Computed values

| compound | space group | system | functional | result |
|---|---|---|---|---|
| monoclinic CrFKO₂ | P2₁/m | - | r2SCAN | maximum local spin moment 2.070 μB |
| orthorhombic O₆Si₂Zr | C222 | at 3 GPa | PBEsol | electron band mass 0.59 m_e |